Computed values

Crystal	System	Functional	Remark	Segregation energy from a substitutional site in bulk TiSi2 (negative if bound) (most stable site) [eV]
S_Ti at the (011) twin boundary in C54 TiSi$_{2}$	area per solute 1.13 nm², axis convention a < b < c	r2SCAN	not checked against measurements	-0.67